DFT-r2SCAN gives a neutral In vacancy (site 3 of 5) in In2PAs (Pmm2) (32-atom cell) a highest spin moment of any atom of 0.304 μ_B.

HSEsol predicts that a neutral Ni interstitial (Ni_{i}) in Cu2NiSiO5 (No. 12) (36-atom simulation cell) has a highest spin moment of any atom of 1.740 μ_B.